| compound | system | theory | remark | result |
|---|---|---|---|---|
| amorphous InGaZnO4 (cooled at 3 K/ps) | O atom (bonded to 2 In, 1 Ga and 1 Zn; 3.94 Å from the defect) at an O vacancy with one H 4.4 Å away (charge +1; as H on metal; the missing O was bonded to 2 Ga and 1 Zn; the metals nearest to the vacant site are Ga at 1.8 Å, Ga at 2.0 Å, Zn at 2.7 Å, Zn at 2.9 Å and Zn at 3.2 Å) | HSE06 on r²SCAN geometries | such values missed their lab check; a learned potential made the glass; the sign means little, as η is near 1 | nuclear quadrupole coupling constant C_Q of ¹⁷O 2.57 MHz |
| amorphous In-Ga mixed oxide with a molar In-to-Ga ratio of 1:2 | O atom (bonded to 1 In and 3 Ga; to 1 In and 2 Ga without the defect; 3.87 Å from the defect) at an O vacancy (charge 0; the missing O was bonded to 1 In and 2 Ga; nearest metals In at 1.6 Å, Ga at 1.7 Å, Ga at 2.4 Å, Ga at 3.2 Å and Ga at 3.7 Å) | LAK on r²SCAN geometries | such values missed their lab check; a learned potential made the glass | nuclear quadrupole coupling constant C_Q of ¹⁷O 2.51 MHz |
| amorphous In-Ga-Zn oxide (In:Ga:Zn = 3:1:1) | O atom (bonded to 1 In, 1 Ga and 1 Zn; 2.81 Å from the defect) at an O vacancy (charge 0; the missing O was bonded to 2 In and 2 Zn; nearest metals Zn at 1.5 Å, In at 1.9 Å, In at 2.3 Å, Zn at 2.3 Å and Zn at 3.5 Å) | HSE06 on r²SCAN geometries | such values missed their lab check; a learned potential made the glass; it may ionize in a larger cell; the sign means little, as η is near 1 | nuclear quadrupole coupling constant C_Q of ¹⁷O -3.09 MHz |
| amorphous In-Zn mixed oxide with a molar In-to-Zn ratio of 2:1 | O atom (bonded to 4 In; to 3 In without the defect; 2.45 Å from the defect) at an O vacancy holding one H (charge +1; as H on metal; the missing O was bonded to 3 In and 1 Zn; nearest metals In at 1.9 Å, In at 2.3 Å, In at 2.3 Å, Zn at 2.7 Å and In at 3.3 Å) | r2SCAN meta-GGA | such values missed their lab check; a learned potential made the glass | nuclear quadrupole coupling constant C_Q of ¹⁷O 3.44 MHz; asymmetry parameter of the nuclear quadrupole interaction 0.63 |
| amorphous oxide with a metal composition of In:Ga:Zn = 1:4:1 | O atom (bonded to 2 Ga and 1 Zn; 3.31 Å from the defect) at interstitial H (charge -1; as a hydroxyl; nearest metals Ga at 2.5 Å, Zn at 2.7 Å, In at 2.7 Å, Ga at 3.0 Å and In at 3.0 Å) | LAK on r²SCAN geometries | such values missed their lab check; a learned potential made the glass; it may ionize in a larger cell; metals trap two of the electrons, and in HSE06 such forms are almost never as stable as charge +1; includes a lasting rearrangement of the glass | nuclear quadrupole coupling constant C_Q of ¹⁷O 3.69 MHz |
| amorphous In-Zn mixed oxide with a molar In-to-Zn ratio of 1:1 | O atom (bonded to 1 In and 2 Zn; 1.90 Å from the defect) at interstitial H (charge +1; as a hydroxyl; nearest metals Zn at 2.3 Å, Zn at 2.3 Å, Zn at 2.6 Å, Zn at 2.9 Å and In at 3.0 Å) | LAK on r²SCAN geometries | such values missed their lab check; a learned potential made the glass | nuclear quadrupole coupling constant C_Q of ¹⁷O 4.01 MHz |
| amorphous oxide with a metal composition of In:Ga:Zn = 3:2:1 | O atom (bonded to 2 In, 1 Ga and 1 Zn at 1.89 to 2.49 Å), no defects, quench #3 | r2SCAN meta-GGA | such values missed their lab check; a learned potential made the glass; the sign means little, as η is near 1 | nuclear quadrupole coupling constant C_Q of ¹⁷O 2.38 MHz; asymmetry parameter of the nuclear quadrupole interaction 0.97 |
| amorphous In-Ga-Zn oxide (In:Ga:Zn = 1:1:2) | O atom (bonded to 1 In and 2 Zn; 3.39 Å from the defect) at an O vacancy (charge 0; the missing O was bonded to 1 In and 2 Zn; nearest metals Zn at 1.6 Å, Zn at 1.6 Å, In at 2.1 Å, Zn at 2.8 Å and In at 3.0 Å) | LAK on r²SCAN geometries | such values missed their lab check; a learned potential made the glass | nuclear quadrupole coupling constant C_Q of ¹⁷O 4.54 MHz |
| amorphous Ga-Zn mixed oxide with a molar Ga-to-Zn ratio of 1:5 | O atom (bonded to 1 Ga and 2 Zn; 3.39 Å from the defect) at an O vacancy holding one H (charge -1; as H on metal; the missing O was bonded to 2 Ga and 1 Zn; nearest metals Ga at 1.4 Å, Ga at 1.6 Å, Zn at 1.7 Å, Zn at 3.2 Å and Zn at 3.3 Å) | r2SCAN meta-GGA | such values missed their lab check; a learned potential made the glass; it may ionize in a larger cell; metals trap two of the electrons, and in HSE06 such forms are almost never as stable as charge +1 | nuclear quadrupole coupling constant C_Q of ¹⁷O 3.70 MHz; asymmetry parameter of the nuclear quadrupole interaction 0.67 |
| amorphous In-Zn oxide (In:Zn = 1:5) | O atom (bonded to 2 In and 2 Zn at 1.94 to 2.17 Å), defect-free, quenched sample 4 | r2SCAN meta-GGA | such values missed their lab check; a learned potential made the glass | nuclear quadrupole coupling constant C_Q of ¹⁷O -1.10 MHz; asymmetry parameter of the nuclear quadrupole interaction 0.82 |
| amorphous oxide with a metal composition of In:Ga:Zn = 10:1:1 | O atom (bonded to 2 In and 1 Ga at 1.99 to 2.08 Å), no defects, quench #7 | r2SCAN meta-GGA | such values missed their lab check; a learned potential made the glass | nuclear quadrupole coupling constant C_Q of ¹⁷O 2.92 MHz; asymmetry parameter of the nuclear quadrupole interaction 0.76 |
| amorphous Ga-Zn oxide (Ga:Zn = 1:2) | O atom (bonded to 2 Ga and 1 Zn; 2.71 Å from the defect) at an O vacancy holding two H (charge +2; as one H on metal and a hydroxyl; the missing O was bonded to 1 Ga and 3 Zn; nearest metals Ga at 1.7 Å, Zn at 2.1 Å, Zn at 2.3 Å, Zn at 2.9 Å and Ga at 3.4 Å) | LAK on r²SCAN geometries | such values missed their lab check; a learned potential made the glass | nuclear quadrupole coupling constant C_Q of ¹⁷O 5.18 MHz |
| amorphous oxide with a metal composition of In:Ga:Zn = 2:1:3 | O atom (bonded to 2 In and 1 Ga at 1.89 to 2.19 Å), no defects, quench #6 | r2SCAN meta-GGA | such values missed their lab check; a learned potential made the glass | nuclear quadrupole coupling constant C_Q of ¹⁷O 5.47 MHz; asymmetry parameter of the nuclear quadrupole interaction 0.35 |
| amorphous In-Ga oxide (In:Ga = 1:1) | O atom (bonded to 3 In; 2.95 Å from the defect) at an O vacancy holding two H (charge +2; as one H on metal and a hydroxyl; the missing O was bonded to 2 In and 2 Ga; nearest metals Ga at 2.0 Å, In at 2.3 Å, Ga at 2.3 Å, In at 3.0 Å and In at 3.3 Å) | r2SCAN meta-GGA | such values missed their lab check; a learned potential made the glass | nuclear quadrupole coupling constant C_Q of ¹⁷O 4.03 MHz; asymmetry parameter of the nuclear quadrupole interaction 0.35 |
| amorphous Ga-Zn mixed oxide with a molar Ga-to-Zn ratio of 2:1 | O atom (bonded to 2 Ga and 1 Zn at 1.85 to 1.99 Å), no defects, quench #8 | HSE06 on r²SCAN geometries | such values missed their lab check; a learned potential made the glass; the sign means little, as η is near 1 | nuclear quadrupole coupling constant C_Q of ¹⁷O -6.05 MHz |
| amorphous oxide with a metal composition of In:Ga:Zn = 1:3:2 | O atom (bonded to 1 In and 2 Ga; 2.62 Å from the defect) at interstitial H (charge -1; as H on metal; nearest metals Ga at 1.6 Å, Zn at 1.8 Å, Ga at 3.1 Å, In at 3.2 Å and Ga at 3.3 Å) | HSE06 on r²SCAN geometries | such values missed their lab check; a learned potential made the glass; usually not the lowest form at this charge | nuclear quadrupole coupling constant C_Q of ¹⁷O 4.98 MHz |
| amorphous In-Ga mixed oxide with a molar In-to-Ga ratio of 1:5 | O atom (bonded to 2 Ga at 1.81 to 1.82 Å), no defects, quench #8 | r2SCAN meta-GGA | such values missed their lab check; a learned potential made the glass; the sign means little, as η is near 1 | nuclear quadrupole coupling constant C_Q of ¹⁷O -5.01 MHz; asymmetry parameter of the nuclear quadrupole interaction 0.93 |
| amorphous Ga2O3 | O atom (bonded to 4 Ga; 3.99 Å from the defect) at interstitial H (charge +1; as a hydroxyl; nearest metals Ga at 2.3 Å, Ga at 2.4 Å, Ga at 2.7 Å, Ga at 2.7 Å and Ga at 3.0 Å) | LAK on r²SCAN geometries | such values missed their lab check; a learned potential made the glass | nuclear quadrupole coupling constant C_Q of ¹⁷O 3.63 MHz |
| amorphous In-Zn oxide (In:Zn = 1:3) | O atom (bonded to 4 Zn; 3.17 Å from the defect) at interstitial H (charge -1; as H on metal; nearest metals Zn at 1.7 Å, Zn at 1.8 Å, Zn at 2.4 Å, Zn at 3.0 Å and Zn at 3.3 Å) | LAK on r²SCAN geometries | such values missed their lab check; a learned potential made the glass; it may ionize in a larger cell; usually not the lowest form at this charge; the sign means little, as η is near 1 | nuclear quadrupole coupling constant C_Q of ¹⁷O -2.07 MHz |
| amorphous oxide with a metal composition of In:Ga:Zn = 2:3:1 | O atom (bonded to 2 In and 1 Ga; 3.42 Å from the defect) at interstitial H (charge -1; as H on metal; nearest metals Ga at 1.9 Å, In at 1.9 Å, Ga at 3.0 Å, Ga at 3.2 Å and Ga at 3.3 Å) | LAK on r²SCAN geometries | such values missed their lab check; a learned potential made the glass; usually not the lowest form at this charge | nuclear quadrupole coupling constant C_Q of ¹⁷O 2.52 MHz |
| amorphous Ga-Zn mixed oxide with a molar Ga-to-Zn ratio of 1:1 | O atom (bonded to 2 Ga and 1 Zn; 2.70 Å from the defect) at an O vacancy with one H 3.9 Å away (charge -1; as H on metal; the missing O was bonded to 3 Ga; the metals nearest to the vacant site are Ga at 1.3 Å, Ga at 1.5 Å, Zn at 1.8 Å, Zn at 3.2 Å and Zn at 3.3 Å) | HSE06 on r²SCAN geometries | such values missed their lab check; a learned potential made the glass; metals trap two of the electrons | nuclear quadrupole coupling constant C_Q of ¹⁷O 3.01 MHz |
| amorphous In-Zn mixed oxide with a molar In-to-Zn ratio of 5:1 | O atom (bonded to 3 In; 2.72 Å from the defect) at interstitial H (charge +1; as a hydroxyl; nearest metals In at 2.6 Å, In at 2.6 Å, In at 2.6 Å, In at 2.8 Å and In at 3.4 Å) | HSE06 on r²SCAN geometries | such values missed their lab check; a learned potential made the glass | nuclear quadrupole coupling constant C_Q of ¹⁷O 5.11 MHz |
| amorphous Ga-Zn mixed oxide with a molar Ga-to-Zn ratio of 5:1 | O atom (neighbours Ga at 1.85 Å (which has 4 O), Ga at 1.94 Å (4 O), Ga at 2.05 Å (5 O); H at 2.25 Å; 2.25 Å from the defect) at interstitial H (charge -1; as H on metal; nearest metals Zn at 1.6 Å, Ga at 1.8 Å, Ga at 2.7 Å, Ga at 2.8 Å and Ga at 2.8 Å) | HSE06 on r²SCAN geometries | such values missed their lab check; a learned potential made the glass; usually not the lowest form at this charge | nuclear quadrupole coupling constant C_Q of ¹⁷O 6.31 MHz; asymmetry parameter of the nuclear quadrupole interaction 0.18 |
| amorphous In-Ga-Zn oxide (In:Ga:Zn = 1:2:1) | O atom (bonded to 2 Ga and 1 Zn; 3.13 Å from the defect) at an O vacancy holding two H (charge +2; as one H on metal and a hydroxyl; the missing O was bonded to 2 In, 1 Ga and 1 Zn; nearest metals Zn at 2.0 Å, In at 2.2 Å, In at 2.3 Å, Ga at 2.5 Å and In at 3.4 Å) | r2SCAN meta-GGA | such values missed their lab check; a learned potential made the glass | nuclear quadrupole coupling constant C_Q of ¹⁷O 4.70 MHz; asymmetry parameter of the nuclear quadrupole interaction 0.67 |
| amorphous In2O3 | O atom (bonded to 4 In at 2.05 to 2.28 Å), no defects, quench #5 | HSE06 on r²SCAN geometries | such values missed their lab check; a learned potential made the glass | nuclear quadrupole coupling constant C_Q of ¹⁷O 2.80 MHz |
| amorphous oxide with a metal composition of In:Ga:Zn = 5:1:6 | O atom (bonded to 1 In and 3 Zn; to 2 In and 2 Zn without the defect; 3.14 Å from the defect) at an O vacancy with one H 2.5 Å away (charge -1; as H on metal; the missing O was bonded to 2 In and 2 Zn; the metals nearest to the vacant site are In at 1.6 Å, In at 1.9 Å, In at 2.5 Å, Zn at 2.5 Å and Zn at 2.8 Å) | HSE06 on r²SCAN geometries | such values missed their lab check; a learned potential made the glass; it may ionize in a larger cell; metals trap two of the electrons, and in HSE06 such forms are almost never as stable as charge +1; includes a lasting rearrangement of the glass | nuclear quadrupole coupling constant C_Q of ¹⁷O -1.81 MHz |
| amorphous In-Ga mixed oxide with a molar In-to-Ga ratio of 3:1 | O atom (bonded to 3 In and 1 Ga at 2.17 to 2.30 Å), no defects, quench #7 | r2SCAN meta-GGA | such values missed their lab check; a learned potential made the glass | nuclear quadrupole coupling constant C_Q of ¹⁷O 4.10 MHz; asymmetry parameter of the nuclear quadrupole interaction 0.40 |
| amorphous In-Ga mixed oxide with a molar In-to-Ga ratio of 2:1 | O atom (bonded to 3 In at 2.04 to 2.05 Å), no defects, quench #7 | r2SCAN meta-GGA | such values missed their lab check; a learned potential made the glass | nuclear quadrupole coupling constant C_Q of ¹⁷O 5.41 MHz; asymmetry parameter of the nuclear quadrupole interaction 0.24 |
| amorphous In-Zn mixed oxide with a molar In-to-Zn ratio of 1:2 | O atom (bonded to 1 In and 3 Zn; 2.69 Å from the defect) at interstitial H (charge -1; as a hydroxyl; nearest metals Zn at 2.4 Å, Zn at 2.4 Å, Zn at 2.4 Å, Zn at 2.4 Å and In at 2.5 Å) | HSE06 on r²SCAN geometries | such values missed their lab check; a learned potential made the glass; it may ionize in a larger cell; metals trap two of the electrons, and in HSE06 such forms are almost never as stable as charge +1; the sign means little, as η is near 1 | nuclear quadrupole coupling constant C_Q of ¹⁷O -2.72 MHz |
| amorphous oxide with a metal composition of In:Ga:Zn = 4:1:1 | O atom (bonded to 4 In; 3.81 Å from the defect) (the higher in coupling of 2 such) at an O vacancy holding one H (charge -1; as H on metal; the missing O was bonded to 1 In and 2 Ga; nearest metals Ga at 1.6 Å, In at 1.7 Å, Ga at 2.1 Å, In at 3.5 Å and In at 3.6 Å) | HSE06 on r²SCAN geometries | such values missed their lab check; a learned potential made the glass; it may ionize in a larger cell; metals trap two of the electrons, and in HSE06 such forms are almost never as stable as charge +1 | nuclear quadrupole coupling constant C_Q of ¹⁷O 2.30 MHz |
| amorphous oxide with a metal composition of In:Ga:Zn = 2:1:1 | O atom (bonded to 3 In at 2.01 to 2.18 Å), no defects, quench #8 | r2SCAN meta-GGA | such values missed their lab check; a learned potential made the glass | nuclear quadrupole coupling constant C_Q of ¹⁷O 4.30 MHz; asymmetry parameter of the nuclear quadrupole interaction 0.58 |